Calculated properties

## bromellite (beryllium oxide), nickel in an interstitial position (Ni(i))
r2SCAN with HSE06 band edges results
remark: a lower state may be missing; less sure for a partly filled d or f shell; the host's gap may be too narrow
ε(1+/0) − Ev: 5.00 eV
Ec − ε(1+/0): 4.56 eV

## TiN(001)/a-HfO2/TiN(001) stack with 5.2 extra O atoms per nm², added N atom (bonded to 1 N at 1.38 Å, 2 Ti at 1.99 to 2.04 Å and 1 Hf at 2.28 Å; 1.2 Å outside the electrode's outer plane) at interstitial N (1.2 Å outside the electrode's outer plane) in a stack
PBEsol ΔSCF on r2SCAN geometries results
remark: atoms' shifts narrowly missed their lab check; one small model of the interface; the stack has a lower, rebuilt form; includes a wider rearrangement of the stack
N 1s CEBE (zero at EF, scale calibrated to one measured line): 397.60 eV
N 1s core-level shift (CLS) referenced to the mean binding energy within the electrode in the absence of the defect: 0.10 eV
initial-state term of the N 1s XPS chemical shift, measured from the mean peak position within the electrode of the model without the defect: -0.07 eV
screening contribution to the N 1s binding-energy shift, referenced to the average inside the electrode of the defect-free stack: 0.17 eV

## nickel (Ni), substitutional tin impurity (Sn(Ni))
GGA-PBEsol results
remark: the same calculation in RPBE missed its lab check
one third of the trace of the isotropic elastic dipole tensor, Tr(P)/3 (positive if the defect expands the lattice): 12.1 eV

## interstitial O in amorphous In-Ga-Zn-O with an In:Ga:Zn atomic ratio of 5:1:6, at a site where it rests at charge 0 as a peroxide ion, with O bonded to Zn at 2.00 Å, In at 2.18 Å, and O bonded to Zn at 2.05 Å, In at 2.20 Å, In at 2.34 Å
HISS results
remark: a learned potential made the glass; not checked against measurements, and a related check on crystals missed; one site in one model; includes a lasting rearrangement of the glass
Ec − ε(0/2−): 1.32 eV
ε(0/2−) − Ev: 1.80 eV

## cyclo[C(CH2CH3)(SiCl2)CHCHCHCH] adsorbed on Ni-terminated δ-Ni2Si(100) (axes b < a < c)
RPBE//rev-vdW-DF2 results
remark: the same calculation in rev-vdW-DF2 missed its lab check
formation energy referenced to gas-phase CH4, SiH4, HCl and H2: 5.81 eV

## gas-phase dissociative electron attachment e⁻ + TeCl(OEt) → TeCl⁻ + OEt
CCSD(T)//ωB97X-D3(BJ) results
remark: not checked against measurements; a structure keeps a stray imaginary mode
thermochemical threshold at 0 K: 0.00 eV

## HfO2, tetragonal, S.G. P42/nmc, 6.25% of cation sites occupied by Si, on a (111) polar-phase template at +2% epitaxial strain, in its own energetically favored orientation, one Hf30Si2O64 quasirandom configuration
GGA-PBEsol results
remark: the same calculation in r2SCAN+rVV10 missed its lab check; the tetragonal cell is distorted, and is tetragonal only on average
tr(ε^S)/3 (static, relative): 28.5
static permittivity normal to the film at fixed strain, with its fourfold axis at about 55° to the film's normal: 27.9
lowest principal clamped static permittivity ε^S: 21.8
intermediate principal low-frequency dielectric constant at constant strain, ionic plus electronic: 30.4
largest principal static εr at constant strain: 33.3

## α-arsenic telluride (#12), hydrogen substitutional on tellurium (H(Te)), Wyckoff position 4i, 3-fold coordinated by As at 2.80 Å on average, Δμi = 0 for all elements (elemental references)
r2SCAN+rVV10 with HSE06 band edges results
remark: a lower state may be missing; not checked against measurements
defect formation enthalpy with the Fermi energy at midgap: 0.90 eV
favored charge state for the Fermi level at the gap center: 1 e

## gaseous Ti(O)H2, name: dihydridooxotitanium
ωB97M-V//ωB97X-D3(BJ) results
change in cation energy upon geometry optimization from the neutral structure (cation rearranges): -3.85 eV
ΔE_relax (anion, neutral geometry → anion geometry): -0.37 eV

## β-Ga2O3 (C2/m) with Si on 8.33% of the Ga sites (3.2×10²¹ cm⁻³), periodic array of neutral dopants, site beside 4 O, at the undoped r2SCAN lattice
r²SCAN results
remark: not checked against measurements
Δ_SOC(EF − EC) for the undoped host with rigid bands at the same electron concentration n: 0.000 eV

## perovskite compound LaAlO3, coherently strained (001) film, biaxial ε∥ = 0%, C2/c symmetry, referred to pseudocubic axes with b ≥ a
PBEsol on r2SCAN+rVV10 geometries results
remark: not checked against measurements; its symmetry isn't settled
average Born effective charge of O along the a axis: -2.45 e
average O Born charge Z* parallel to b: -2.45 e
⟨Z*cc⟩ of O: -2.46 e

## TaRh2 (Pnma), axes b < a < c
r²SCAN results
lattice constant a: 5.378 angstrom
lattice parameter b: 4.197 angstrom
lattice parameter c: 8.042 angstrom

## aqueous-phase reaction of HF, aided by H3O⁺, with the silicon nitride model compound SiF3-NHSi(OH)3 to break the Si–N bond, 1 M pre-complexed etchant, +3 explicit H2O, associative route
LC-ωPBE-D3(BJ)/SMD//B3LYP-D4 results
remark: this method missed its lab check
G_rel of the 3rd intermediate (adduct, T = 25 °C, zero at isolated reactants): -28.0 kJ mol⁻¹
Gibbs free energy of TS4 (Si–N cleavage and H transfer) relative to the separated reactants at 25 °C: 10.9 kJ mol⁻¹
Gibbs free energy change from the separated reactants to the product complex at 25 °C: -48.2 kJ mol⁻¹

## the reaction TiCl3* → TiCl2* + Cl* on N/Ti-terminated TiN(100)
optB88-vdW//rev-vdW-DF2 results
remark: the same calculation in rev-vdW-DF2 missed its lab check
Ea from the adsorbed reactant: 0.87 eV

## bare amorphous InGaZnO4 substrate, Cl atom (bonded to In, and to Zn of the surface) of intact adsorbed InCl3, surface concentration Γ = 0.86 nm⁻²
HSE06 ΔSCF on r2SCAN+rVV10 geometries results
remark: its lab check passed, but had no case like this; one small patch, and a learned potential made the glass
binding energy Eb of the chlorine 2p3/2 level with respect to the vacuum level of the surface without adsorbates (calibrated to one measured line): 204.78 eV

## amorphous InGaZnO_x (In/Ga/Zn molar ratio 5/1/3), In atom (bonded to 5 O and 1 H; to 6 O without the defect; 1.89 Å from the defect) at an O vacancy holding one H (charge -1; as H on metal; the missing O was bonded to 2 In, 1 Ga and 1 Zn; nearest metals In at 1.8 Å, In at 1.9 Å, In at 2.7 Å, In at 3.3 Å and Ga at 3.6 Å)
r²SCAN results
remark: not checked against measurements; a learned potential made the glass; it may ionize in a larger cell; metals trap two of the electrons, and in HSE06 such forms are almost never as stable as charge +1; without the cell's charged background, about 0.2 eV higher per unit of positive charge; with the core hole its sign may differ
In 1s XPS binding energy shift (initial-state approximation) referenced to the mean of all In sites in the defect-free film: 0.50 eV
initial-state chemical shift of the In 1s XPS binding energy from the same atom's defect-free value: 0.12 eV

## otherwise H-covered Si(001)-2×1 with rebonded SB steps, reaction SiF4(g) → SiF3* + F* (dissociative adsorption) at two neighbouring rebonded atoms at a step's foot (bare Si and bare Si), 4.73 nm² cell
RPBE//r2SCAN+rVV10 results
remark: not checked against measurements
adsorption energy before reaction, E(adsorbed) − E(separated): 0.35 eV
E(product) − E(separated reactants): -1.77 eV

## β-Si3N4(0001) with 6.0 NH2 and 6.0 NH per nm², reaction N-WCl4* + NH3 → N-WCl3(NH2)* + HCl (co-reactant's ligand exchange; following N-H* + WCl5 → N-WCl4* + HCl; the grafted W is bonded to one N of the surface; one surface proton has also moved), 1.50 nm² cell
HSE06-D3(BJ)//r2SCAN+rVV10 results
remark: r2SCAN+rVV10 missed its lab check on barriers
forward reaction barrier from the adsorbed state: 1.15 eV
saddle-point energy relative to the separated reactants: 0.23 eV
reverse barrier from an intermediate: 0.64 eV
overall energy barrier including desorption (largest rise from any state to a later one): 1.68 eV

## Rb2Au3Tl (#51), structure optimized with r2SCAN, axes chosen so that c > b > a
LAK results
ballistic conductance per unit area across the (001) plane: 0.0509 ×10¹⁵ S/m²
ballistic conductance per unit area across the (100) plane: 0.0861 ×10¹⁵ S/m²
ballistic conductance per unit area across the (010) plane: 0.0474 ×10¹⁵ S/m²
ballistic conductance per unit area across the (110) plane: 0.0769 ×10¹⁵ S/m²
ballistic conductance per unit area across the (101) plane: 0.0791 ×10¹⁵ S/m²
ballistic conductance per unit area across the (011) plane: 0.0481 ×10¹⁵ S/m²

## ALD surface step Cu(CH3C(CH2)CH3)* → Cu* + CH3C(CH2)CH3* on the Al-terminated θ-CuAl2(001) slab
rev-vdW-DF2 results
remark: the saddle has no imaginary mode on a rigid slab; the saddle is mainly another motion than the bond's breaking
r(Cu···C) of the scissile bond in the transition structure: 2.16 angstrom
Bader charge on the adsorbate in the transition state (net): -1.66 e
ZPVE correction to the forward barrier height: -0.06 eV

## amorphous InGaZnO_x (In/Ga/Zn molar ratio 1/1/4), O atom (bonded to 1 In and 3 Zn; 3.00 Å from the defect) at an O vacancy (charge 0; the missing O was bonded to 4 Zn; nearest metals Zn at 1.5 Å, Zn at 1.8 Å, Zn at 1.9 Å, Zn at 2.8 Å and Zn at 3.3 Å)
r²SCAN results
remark: not checked against measurements; a learned potential made the glass; with the core hole its sign may differ
O 1s XPS binding energy shift (initial-state approximation) referenced to the mean of all O sites in the defect-free film: -0.46 eV
initial-state chemical shift of the O 1s XPS binding energy from the same atom's defect-free value: -0.06 eV

## amorphous Al2O3 film surface with an areal OH density of 7.2/nm², isopropoxodimethylaluminium adsorbed on a full inhibitor layer of bis(dimethylamino)dimethylsilane (bound by SiMe2(NMe2)2 + H* → SiC4H12N* + C2H7N; 1.8 per nm²), 1.11 nm² surface unit cell
transition-state theory on rev-vdW-DF2//r2SCAN+rVV10 results
remark: not checked against measurements; one patch of a glass that a learned potential made; the slab has a lower form; with estimated vibrations
kB T² d ln k_des/dT for molecular desorption at 250 °C: 1.66 eV
log10(k_des/s⁻¹) for molecular desorption at 150 °C: 1.6
log10(k_des/s⁻¹) for molecular desorption at 250 °C: 5.4
log10(k_des/s⁻¹) for molecular desorption at 350 °C: 8.0

## uncovered Ag(111) surface, etch step NF3(g) → F (on 3 Ag) + NF2 (near the surface, with no covalent bond to it) (NF3 breaking its N-F bond), surface unit cell of 1.15 nm²
RPBE//r2SCAN+rVV10 results
remark: not checked against measurements
E_ads of the reactant prior to reaction (more negative = stronger binding): 0.16 eV

## gas-phase reaction Hf(NEtMe)(OMe)3 → Hf(NHMe)(OMe)3 + C2H4
CCSD(T)//PBE0-D3(BJ) results
remark: not checked against measurements
reaction enthalpy at 298 K: 81.7 kJ mol⁻¹